DFT results

Pd13Pt2Au18 (C2, no. 5), distant dopant pair; hybrid DFT (HSE06) (remark: doubtful: it includes the strain energy of another functional's geometry); interaction energy of the pair (negative for attraction) 0.040 eV
Hf6Zn5CoN2 (R-3m), far pair; r²SCAN+SOC (remark: doubtful: it includes the strain energy of another functional's geometry); interaction energy of the pair (negative for attraction) -0.138 eV
Zr7SnNb2C4N6 (P1, no. 1), dopants close together; hybrid DFT (HSE06) (remark: doubtful: it includes the strain energy of another functional's geometry); interaction energy of the pair (negative for attraction) -0.133 eV
Rb3Ag3SbSe8 (P1, no. 1), dopant pair: middle; SOGGA11 (remark: doubtful: it includes the strain energy of another functional's geometry); interaction energy of the pair (negative for attraction) -0.384 eV